{"formula": "SrSc2SnO6", "sg": "#155", "case": "at p = 12 GPa", "xc": "GGA-PBE", "calculated lowest direct band-gap energy E_dir [eV]": 1.378}